Sb-substituted α-Ga2O3 (R-3c) ([Sb] = 1.3×10²¹ cm⁻³, 3.12% of Ga sites), periodically repeated neutral dopants, lattice constants fixed at the undoped r2SCAN values, no SOC; HSE06 on r2SCAN geometries (remark: not checked against measurements); calculated centre of gravity of the impurity band in the band gap above the top of the valence band 2.89 eV; calculated offset from the valence band maximum to the bottom of the in-gap dopant band 2.68 eV; calculated high-energy edge of the impurity band in the forbidden gap, measured from the top of the valence band 2.95 eV; fractional occupation of the impurity band in the band gap 100 %; Sb-projected weight of the in-gap impurity band 36 %; contribution from the neighbours of Sb to the impurity band in the band gap 52 %
gaseous Ga(CF3)2, name: bis(trifluoromethyl)gallium; G0W0@ωB97X-D3(BJ)//ωB97X-D3(BJ) (remark: not checked against measurements); ionisation energy of occupied level 1, counted from the highest, degenerate levels grouped 9.3 eV; ionisation energy of occupied level 2, counted from the highest, degenerate levels grouped 11.1 eV; ionisation energy of occupied level 3, counted from the highest, degenerate levels grouped 11.7 eV; ionisation energy of occupied level 4, counted from the highest, degenerate levels grouped 13.9 eV; ionisation energy of occupied level 5, counted from the highest, degenerate levels grouped 14.6 eV; ionisation energy of occupied level 6, counted from the highest, degenerate levels grouped 15.3 eV
NiCl2 adsorbed on Al/Ni-terminated NiAl(110) precovered with 7.5 CH3 per nm², 0.94 nm² cell; RPBE//rev-vdW-DF2 (remark: the same calculation in rev-vdW-DF2 missed its lab check on clean surfaces; the layer rearranges into a higher form than its reference, and a lower one may exist; the layer has a lower arrangement that the search missed); adsorption energy (negative values indicate binding) -0.58 eV; ΔΔE_ads vs. clean surface (positive = weaker binding) 1.42 eV
ferroelectric orthorhombic hafnia, Sr–N complex (SrHf–NO), charge 0, spin 1/2, on the O site with 3 Hf at a mean 2.10 Å, about C1 symmetry, nucleus: O with 3 Hf at 1.99 to 2.18 Å, 2.72 Å from the atom with the most spin; r2SCAN on HSE06 geometries (remark: the electron may be partly the host's own; in a test radical the isotropic part was over 25% off the all-electron value); Fermi contact hyperfine coupling a_iso of ¹⁷O -7.08 MHz; ¹⁷O dipolar hyperfine coupling T (A∥ = a_iso + 2T) -3.54 MHz
4H-SiC (P63mc) with Tl on 2.78% of the C sites (1.3×10²¹ cm⁻³), periodic array of neutral dopants, site beside 4 Si (hexagonal), at the undoped r2SCAN lattice, site symmetry 3m, no spin-orbit coupling; HSE06 on r2SCAN geometries (remark: not checked against measurements; another form is close in energy, and other methods may prefer it; one dopant per cell can't show mixed charge states); free carriers per dopant in the host bands 0.00
freestanding (10-10)-oriented film of wurtzite ZnO (P63mc, 6 cation layers thick), p(2×1), clean surfaces, 1 substitutional In at Zn sites with 1 N at O sites per 34 Å² cell, dopants in the surface cation layer; one-shot HSE06 on r2SCAN+rVV10 orbitals and geometries (remark: not checked against measurements); solution energy (taking up bixbyite In2O3 and NH3 and giving off wurtzite ZnO and H2O) 1.415 eV per In
amorphous In-Zn oxide (In:Zn = 1:5), In atom (bonded to 5 O; 3.86 Å from the defect) at an O vacancy with one H 2.7 Å away (charge -1; as H on metal; the missing O was bonded to 4 Zn; the metals nearest to the vacant site are Zn at 1.6 Å, Zn at 1.7 Å, Zn at 1.7 Å, Zn at 2.8 Å and Zn at 3.1 Å); r²SCAN (remark: such values missed their lab check, which had only other elements; a learned potential made the glass; metals trap two of the electrons, and in HSE06 such forms are almost never as stable as charge +1); indium-115 quadrupolar coupling C_Q 171 MHz; quadrupolar asymmetry 0.83
AlN, layered hexagonal, buckling suppressed by constraint, cation-site dopants Zn (8.33%) and Hf (8.33%), film constrained in plane to the (0001) net of the wurtzite phase, equibiaxial strain +2%, alloy modeled by one Al40Zn4Hf4N48 SQS; HSE06 on r2SCAN+rVV10 geometries (remark: this method missed its lab check); calculated bandgap (counting any defect levels) 3.3 eV
SiH2Br2 adsorbed on Si-terminated ZrSi2(021) (axes c < a < b); r2SCAN+rVV10//rev-vdW-DF2 (remark: the same calculation in rev-vdW-DF2 missed its lab check on binding energies); free energy of adsorption with harmonic vibrational contributions at 200 °C and 10 Pa 0.74 eV; free energy of adsorption with harmonic vibrational contributions at 300 °C and 10 Pa 0.99 eV; free energy of adsorption with harmonic vibrational contributions at 400 °C and 10 Pa 1.24 eV
IrSi (iridium monosilicide) (Pnma, no. 62), S hopping between interstitial positions, kick-out path (S onto the Si site, Si ejected), top saddle of the three-dimensional diffusion network, S bonded to 2 Si and 3 Ir; r²SCAN; minimum S-Si distance 2.09 Å; minimum S-Ir distance 2.22 Å; S offset from the nearest ideal Ir position 1.64 Å; jump length of S 2.12 Å
4H-SiC (P63mc), interstitial C next to interstitial C, 4H polytype, charge +1, Cs symmetry; r²SCAN; d_min(C–C) at the defect 1.327 Å; total spin magnetic moment 1 μB
GaN(10-10) with OH singly capping each uppermost Ga and H singly capping each uppermost N, at an adsorbed HCl loading of 8.1 per nm², removal of one surface atom as GaCl3(g), cell area 0.99 nm²; RPBE//r2SCAN+rVV10 (remark: not checked against measurements; a rebuilt layer, which a real surface needn't reach; an upper bound); removal energy at the easiest site found, with any ligands taken from the surface 0.02 eV